r²SCAN gives orthorhombic Ba2Cu2Ga in Immm a reflectance (450 nm) of 46 %, a reflectance (550 nm) of 56 %, a reflectance (633 nm) of 55 % and a reflectance (650 nm) of 55 %.